[RPBE//rev-vdW-DF2] the reaction WH2Cp2* → WH2(Cp)* + (Cp)* on W(110) (remark: an adsorbate's ring lies on the surface, and has nearly left its metal; the barrier may be too low, as DFT didn't follow the whole path; the barrier may be far too high, as the path may not begin at the reactant's lowest pose; it probably has a faster way to split): activation barrier from the adsorbed reactant = 0.40 eV
[RPBE] near-interface Si dangling bond with three O neighbours in SiO₂/Si(001) (model 4), 3.3 Å into the amorphous SiO2 from interface 1, total charge 0, reaction: Si• + HF → Si-F + H (remark: one path at one site in one model; the released atom ends up bonded, not free; not checked against measurements): energy of the transition state relative to the neutral dangling bond alone and HF in the gas = 0.83 eV
[rev-vdW-DF2 with HSE06 band edges] cubic ordered In₀.₂₅Al₀.₇₅As (space group P4̄3m), substitutional P impurity at the In site (P(In)), ordered alloy, chemical potentials referenced to the elemental phases (remark: not checked against measurements): formation energy with Fermi level in mid gap = 1.97 eV, most stable charge with Fermi level in mid gap = 1 e
[r²SCAN] (101̄5)/[12̄10] symmetric tilt GB in hcp Ru, cutoff 450 eV, 60-site bicrystal, shortest transverse dimension 2.7 Å, GBs spaced 12 Å, strained in tension along the normal at 0 K with transverse lattice vectors frozen (remark: not checked against measurements; usually a few % past an instability): ideal tensile strength (the highest normal stress) = 29.3 GPa
[harmonic transition-state theory on RPBE//rev-vdW-DF2] step SiH₄* → SiH₃* + H* on hfac-precovered Rh(111) (1.3 hfac/nm²), 1.57 nm² cell, hfac: hexafluoroacetylacetonate (remark: no saddle, as the path falls straight to the products; further bonds break past the saddle): log10 of the backward rate constant in s⁻¹ (300 °C, per site at unit coverages) = -3.2, log10 of the reaction probability per collision from the gas (300 °C, if the layer doesn't block it) = -1.4
[HSE06 ΔSCF on r2SCAN geometries] A-La₂O₃, Si–H complex (Si(La)–Hᵢ), charge -2, atom: O with 3 La at 2.28 to 2.33 Å, 3.5 Å from the defect (remark: such values missed their lab check): core-level O 1s binding-energy shift (relative to the same site in the perfect crystal) = -0.66 eV, core-level O 1s binding-energy shift (relative to the mean over O's sites in the perfect crystal) = -0.53 eV
[PBEsol] bixbyite Y₂O₃, Cl–vacancy complex (Cl(O)–V(O)), at the lowest point of the migration energy curve (remark: a rival form or path lies close; not checked against measurements): relaxation volume (charge +1, Fermi level at the valence band top) = 13.6 Å³, relaxation volume (charge +1, Fermi level at the conduction band bottom) = 17.7 Å³
[rev-vdW-DF2//r2SCAN+rVV10] EtSH adsorbed on bare anatase TiO2(001), 0.78 intact molecules per nm² (remark: not checked against measurements; the real surface's reconstruction is left out; the surface is metastable, as it has a lower form; at best metastable, as a reacted form is lower in r2SCAN+rVV10; a bond of the surface opens): adsorption energy (negative if bound) = -0.98 eV
[r2SCAN on HSE06 geometries] 4H-SiC, B–Mg complex (B(Si)–Mg(Si)), S = 1 defect in 4H, Q = +1, occupying two Si_k sites, ~C1 symmetry: net spin on all the B atoms = 0.00 electrons, net spin on all the C atoms = 1.86 electrons, net spin on all the Mg atoms = 0.08 electrons, net spin on all the Si atoms = 0.06 electrons
[rev-vdW-DF2] a 5-atom Pd cluster on α-cristobalite SiO2(101) with 2.4 OSiMe3 and 2.4 OH per nm², lowest form found, unreacted with the surface (remark: the same calculation in r2SCAN+rVV10 missed its lab check; an atom lies within the surface): energy per atom relative to the bulk metal = 1.83 eV, binding energy per atom against free atoms (positive if bound) = 2.20 eV
[B3LYP-D4/C-PCM with no outer waters] aqueous [Mn(C₅H₇O₂)(OH)(H₂O)₂] complex, distorted trigonal bipyramidal, sextet, ligand bound by 2 carbonyl O; ligand, in any protonation state: acetylacetonate: O-H bond length of the most positive H = 0.971 Å, zero-point energy = 446.3 kJ/mol, coordination number of Mn = 5
[rev-vdW-DF2] SnSSe/ZrS₂ heterobilayer (top/bottom) in AbC/AcB stacking, upper layer Se-Sn-S bottom to top, stacking order: bottom → top, anions: uppercase, in-plane lattices: strained to match (remark: not checked against measurements): electrostatic potential step (vacuum above minus below) = -241.2 mV, interlayer shear mode of rigid layers = 17.7 cm-1, interlayer breathing mode of rigid layers = 35.5 cm-1
[HSE06] wurtzite AlN (space group P6₃mc), Be–vacancy complex (Be(Al)–V(Al)), charge -1, spin 3/2, about Cs symmetry, nucleus: N with 3 Al at 1.87 Å, 3.44 Å from the atom with the most spin (remark: a state with opposed spins is lower; the ground state is unsure): isotropic ¹⁴N hyperfine coupling a = 9.97 MHz, axial ¹⁴N hyperfine coupling b (A∥ = a + 2b) = 11.7 MHz, quadrupole coupling eQVzz/h of ¹⁴N = 5.20 MHz, field-gradient asymmetry η = 0.03, net spin on the atom (in its Voronoi cell) = 0.772 electrons, net s spin on the atom (in its PAW sphere) = 0.020 electrons
[BEEF-vdW on rescaled rev-vdW-DF2 geometries] chlorine ingress at the Al/Rh-terminated (110) face of RhAl, chlorine at 1.3 atoms/nm², surface-to-subsurface, from the lowest-energy surface site to the lowest-energy site 2.15–4.3 Å deep (remark: not checked against measurements; the saddle leads to a state with a displaced host atom): overall barrier (without zero-point energy) = 8.21 eV
[HSE06 on r2SCAN geometries] Ge3N4 (space group P63/m), β-Si3N4-type structure, in tension along [2-1-10], other stresses relaxed (remark: on a coarse k-mesh that may miss the band edges): band gap (at r2SCAN's highest stress) = 1.07 eV
[DD-PBE0 on r2SCAN geometries] gold interstitial in amorphous SiO₂, q = +2, E_F = E_g/2 above the VBM, average of the lowest-energy sites of all cells (remark: not checked against measurements; a learned potential made the glass): solution energy (against a free Au atom) = 2.98 eV
[r2SCAN on r2SCAN+rVV10 geometries] hydroxylated wurtzite ZnO(10-10), with 3.0 terminal OH, 3.0 bridging OH and 3.0 H2O per nm², surface O atom (bonded to 3 Zn, and to B of the adsorbate; 1.5 Å below the adsorbate-free surface's top heavy atom) beside the adsorbed product of the step O-H* + BCl3 → O-BCl2* + HCl, coverage 0.75 per nm² (remark: the product may have lower forms): Bader charge of O (ground state) = -1.45 e, Bader charge of O (with the core hole, counting its charge) = -0.89 e
[r²SCAN] amorphous InZnO_x (In/Zn = 1/3), In atom (bonded to 4 O; to 5 O without the defect; 3.31 Å from the defect) at interstitial H (charge +1; as a hydroxyl; nearest metals Zn at 2.3 Å, Zn at 2.4 Å, Zn at 2.5 Å, Zn at 2.8 Å and In at 3.3 Å) (remark: such values missed their lab check, which had only other elements; a learned potential made the glass; includes a lasting rearrangement of the glass): quadrupole coupling C_Q of ¹¹⁵In = -241 MHz, field-gradient asymmetry η = 0.80
[PW6B95-D3(BJ)//ωB97X-D3(BJ)] gas-phase reaction Ru(C2H5)Cp(CO)2 + Si(NH2)4 → Ru(C2H5)(NH2)(CO)2 + Si(NH2)3(cyclo[CHCHCHCHCH]), second reactant: a molecular model of an amino group; surface modeled: silicon nitride (remark: not checked against measurements): reaction enthalpy at 298 K = 250.3 kJ/mol
[HSE06] B_Si defect near the polar-face SiO₂/4H-SiC interface, SiO₂ on carbon-face (0001̄) 4H-SiC, site in the SiC 1.5 Å away from interface 2, with 4 nearest-neighbour C (remark: one site in one model; this method missed its lab check): isotropic C-13 hyperfine coupling of the atom with the most spin (charge state 0) = 113.5 MHz
[transition-state theory with Eckart tunneling on PBE0-D3(BJ)//ωB97X-D3(BJ)] vapor-phase conversion of Ti(CH₃)Cl₃ and NH₂ into Ti(CH₂)Cl₃ and NH₃ by an abstraction mechanism (remark: not checked against measurements): log10 of the rate constant in cm³ molecule⁻¹ s⁻¹ (100 °C, high-pressure limit) = -13.9, log10 of the rate constant in cm³ molecule⁻¹ s⁻¹ (200 °C, high-pressure limit) = -13.7, log10 of the rate constant in cm³ molecule⁻¹ s⁻¹ (300 °C, high-pressure limit) = -13.5, log10 of the rate constant in cm³ molecule⁻¹ s⁻¹ (400 °C, high-pressure limit) = -13.4
[r2SCAN+rVV10] fluorinated monoclinic HfO2(001), with 7.6 bridging F per nm², Si atom (bonded to 3 H and Si; 2.7 Å above the adsorbate-free surface's top heavy atom) of intact adsorbed Si2H6, coverage 0.95 per nm² (remark: one of several forms of this termination; the surface is metastable, as it has a lower form): shortest bond length Si-H = 1.48 Å, longest bond length Si-H = 1.49 Å, bond length Si-Si = 2.34 Å
[r2SCAN+rVV10] unsupported (001) nanosheet comprising 6 cationic layers of orthorhombic Pca21-ZrO₂, polar axis c, 1 by 2 cell, positive face plus 2 OH⁻, negative face plus 2 H⁺, La for Zr (1) and F for O (1) per 53 Å² cell, middle-layer dopants (remark: not checked against measurements): shortest distance from La to F = 3.20 Å, mean change in the bond vectors far from the dopants = 0.13 Å
[harmonic transition-state theory on RPBE//rev-vdW-DF2] dissociation of adsorbed SiI₃CH₃ into SiI₂CH₃* and I* on Si-terminated Mo₅Si₃(110) (remark: DFT didn't follow the whole path; the reactant is unbound in this method, so this means little): log10 of the forward rate constant in s⁻¹ (200 °C) = 9.2, log10 of the forward rate constant in s⁻¹ (300 °C) = 9.8, log10 of the forward rate constant in s⁻¹ (400 °C) = 10.3
[RPBE on rescaled rev-vdW-DF2 geometries] Hf in place of one Si atom 4.6 Å below the Si/Ti-terminated C54-TiSi2(131) surface, axes a < b < c (remark: the same calculation in rev-vdW-DF2 missed its lab check on pure metals): substitution energy (Hf taken from solid Hf, Si returned to solid Si) = 1.25 eV
[HSE06 on r2SCAN geometries] ZnTe (F-43m) with 6.25% of the Zn atoms replaced by Ga (1.1×10²¹ cm⁻³), periodically repeated neutral impurity, at the pure host's r2SCAN+rVV10 lattice constants, SOC not included (remark: not checked against measurements): calculated band gap of the undoped host = 2.283 eV
[r2SCAN+rVV10] clean ZrN(100), etch step *NH + HF(g) → F (on 1 Zr) + *NH-H (HF splitting its H-F bond; once the site has reacted with 1 HF), 1.36 nm² slab cell (remark: not checked against measurements; a barrierless path may exist): activation barrier (from the adsorbed state) = 0.94 eV, transition-state energy (relative to the separated reactants) = -0.40 eV, reverse barrier = 1.82 eV
[PBEsol] AlN (wurtzite), Zn content 16.7% and Si content 16.7% of cation sites, (0001) film, equibiaxial strain -1%, one SQS realization (Al₃₂Zn₈Si₈N₄₈), lowest unconstrained path found for polarization switching in 48 f.u. (remark: not checked against measurements): switching barrier = 92.1 meV per formula unit
[PBEsol] t-phase Hf₀.₂₅Zr₀.₇₅O₂ (space group P42/nmc) with 3.12 cation% Ti, zero external stress, random alloy modelled by one Zr₂₄Hf₇TiO₆₄ SQS (remark: the same calculation in r2SCAN+rVV10 missed its lab check): energy relative to the polar Pca21 phase = 32.2 meV per formula unit
[r2SCAN with HSE06 band edges] MgAl₂O₄ spinel (space group Fd3̄m), substitutional Pd impurity at the Al site (Pd(Al)), dopant-favourable growth limit, (Δμ_Pd, Δμ_Al) = (-0.08, -6.77) eV with respect to the elements (remark: an unsure finite-size correction; not checked against measurements): formation energy with Fermi level at valence band top (charge -3) = 17.32 eV
[rev-vdW-DF2//r2SCAN+rVV10] β-ZrF4(-111), ligand transfer F* + Zn(C2H5)2 → C2H5* + ZnF(C2H5), which hands C2H5 to a top Zr atom (originally bonded to 6 F), 1.80 nm² cell (remark: not checked against measurements): adsorption energy before reaction (negative if bound) = -0.46 eV, reaction energy (from the separated reactants to the adsorbed products, before desorption) = 0.03 eV, reaction energy (from the separated reactants to the separated products, in the surface's lowest form found) = 1.09 eV
[CCSD(T)//ωB97X-D3(BJ)] HfHI₃ + BH₃ → HfH₂I₂ + BH₂I (gas-phase ligand exchange) (remark: not checked against measurements): reaction enthalpy at 298 K = 130.0 kJ/mol